{"compound": "rutile titanium(IV) oxide", "system": "Ni incorporated on the Ti sublattice, total magnetic moment 1 μB for q = +1 and 0 μB for q = 0", "method": "HISS", "remark": "one charge is never the lowest (negative U); the spin is unsure; the same atoms are lower as another defect; a lower electronic state was found; depends on the cell's size; from an extrapolated curve; such barriers missed their lab check, and real ones can be far lower", "electron capture barrier from Marcus theory (initial charge state +1) [eV]": 0.80}
{"compound": "zinc blende gallium monophosphide", "system": "Ag incorporated on the Ga sublattice, total magnetic moment 1 μB for q = -1 and 0 μB for q = -2", "method": "HISS", "remark": "such barriers missed their lab check, and real ones can be far lower", "Marcus activation energy for hole capture by the defect in charge state -2 [eV]": 1.05}
{"compound": "quartz-type germanium(IV) oxide", "system": "Ge vacancy, overall spin moment 0 μB when the defect charge is 0, 1 μB when it is -1, metastable arrangement when it is 0", "method": "DD-r²SCAN", "remark": "a lower electronic state was found; it has rearranged away from the named sites; one charge is never the lowest (negative U); one vibration describes it poorly; the carrier changes its orbital on the way; from an extrapolated curve; such barriers missed their lab check, and real ones can be far lower", "electron capture barrier from Marcus theory (initial charge state 0) [eV]": 0.11, "Marcus activation energy for hole capture by the defect in charge state -1 [eV]": 0.02}
{"compound": "hafnium zirconate (HfZrO4)", "space_group": "Pc, monoclinic", "system": "Zn incorporated on the Hf sublattice, total magnetic moment 1 μB for q = -1 and 0 μB for q = -2", "method": "HISS", "remark": "one charge is never the lowest (negative U); the host also self-traps holes; such barriers missed their lab check, and real ones can be far lower", "Marcus activation energy for hole capture by the defect in charge state -2 [eV]": 0.00}
{"compound": "tetragonal strontium titanium trioxide", "system": "Re incorporated on the Ti sublattice, total magnetic moment 1 μB for q = +2 and 2 μB for q = +1", "method": "HISS", "remark": "depends on the cell's size; may include a distortion of the host itself; such barriers missed their lab check, and real ones can be far lower", "electron capture barrier from Marcus theory (initial charge state +2) [eV]": 0.04, "Marcus activation energy for hole capture by the defect in charge state +1 [eV]": 0.56}
{"compound": "B4 zinc monoxide", "system": "C incorporated on the O sublattice, total magnetic moment 3 μB for q = +1 and 2 μB for q = 0", "method": "hybrid DFT (HSE06)", "remark": "one charge is never the lowest (negative U); such barriers missed their lab check, and real ones can be far lower", "electron capture barrier from Marcus theory (initial charge state +1) [eV]": 0.06, "hole capture barrier E_b (classical, CCD, initial charge state q = 0) [eV]": 0.12, "Marcus activation energy for hole capture by the defect in charge state 0 [eV]": 0.08}
{"compound": "bixbyite yttrium sesquioxide", "system": "Bi incorporated on the Y sublattice, at the Y site with 6 O neighbors (average distance 2.28 Å), spin moment 1 μB in the +1 charge state and 0 μB in the 0 charge state", "method": "DFT (r2SCAN)", "remark": "one charge is never the lowest (negative U); the host also self-traps holes; such barriers missed their lab check, and real ones can be far lower", "Marcus activation energy for hole capture by the defect in charge state 0 [eV]": 0.00}
{"compound": "4H-SiC", "space_group": "P63mc", "system": "Cl on C's site next to vanadium (V, which isn't a vacancy) on Si's site, on the quasi-cubic site of C and the quasi-cubic site of Si, net spin 2 μB at charge +2 and 3 μB at charge +1", "method": "DD-r²SCAN", "remark": "the spin is unsure; such barriers missed their lab check, and real ones can be far lower", "Marcus activation energy for hole capture by the defect in charge state +1 [eV]": 1.36}